Calculated properties

Crystal & Space group & System & Functional & Remark & γ_surf [J m-2] \\
\hline
KBiScOsO6(0001) surface & R3, no. 146 & - & DFT (r2SCAN) & may be polar & 1.24 \\
Cs6O(NO3)(N3)3(10-11) surface & R-3c, no. 167 & - & r²SCAN+rVV10 & perhaps lowered by a distortion & 0.20 \\
Mg3Nb15Sn2(1 0 0) surface & P-4m2, no. 115 & - & DFT (r2SCAN) & - & 1.99 \\
MnCoRhAs(1 1 1) surface & F-43m, no. 216 & - & DFT (r2SCAN) & - & 1.55 \\
Mn2CrS3(1 0 0) surface & Ibam, no. 72 & - & DFT (r2SCAN) & - & 0.42 \\
AgNiPd3Se4 & P21 & (121) surface, no spin & DFT (r2SCAN) & - & 0.69 \\
KBe5Al4B11O28 & P2 & (011) surface & DFT (r2SCAN) & - & 1.46 \\
LiFeCr4S8(0 0 1) surface & P-1, no. 2 & - & DFT (r2SCAN) & - & 0.50 \\
FeNiAs2(0 1 1) surface & P2_1/m, no. 11 & - & DFT (r2SCAN) & - & 0.86 \\
ErFeC & P42/mmc & (101) surface & DFT (r2SCAN) & - & 1.81 \\
Ca3TbAlTi3O12(1 1 2) surface & Ibca, no. 73 & - & DFT (r2SCAN) & - & 1.36 \\
Na2Zn2O3(0 0 1) surface & P4_12_12, no. 92 & - & DFT (r2SCAN) & - & 0.85 \\
Ba2Fe3O6(O2) & I-42m & (101) surface & DFT (r2SCAN) & - & 0.83 \\
AlSiO2N & Cc & (010) surface & DFT (r2SCAN) & - & 1.54 \\
inverse spinel NiMn2O4(1 1 0) surface & P4_122, no. 91 & - & r²SCAN+U & - & 1.15 \\
MnNS(1 1 2) surface & C2/m, no. 12 & - & r²SCAN+rVV10 & - & 0.45 \\
Sn3Sb2Se3(1 1 0) surface & Pm-3m, no. 221 & - & r²SCAN+rVV10 & - & 0.37 \\
CsK4BaMg8Ga8(NO)F48·2H2O(1 0 -1) surface & P1, no. 1 & - & DFT (r2SCAN) & - & 0.64 \\
K2HgTe2(1 0 5) surface & I-42d, no. 122 & - & r²SCAN+rVV10 & - & 0.37 \\
Cd2MnO4(1 3 0) surface & Pbam, no. 55 & - & r²SCAN+U & - & 1.32 \\
Cs4MnCl6(1 0 1) surface & P4/mnc, no. 128 & - & r²SCAN+U+rVV10 & perhaps lowered by a distortion & 0.23 \\
Zr2Re3Zn & P63/mmc & (0001) surface & DFT (r2SCAN) & - & 2.36 \\
ZrTi3CrMn3Fe4(3 1 -1) surface & Cm, no. 8 & - & DFT (r2SCAN) & - & 2.34 \\
MnIrPt(1 1 1) surface & P4mm, no. 99 & - & DFT (r2SCAN) & - & 2.28 \\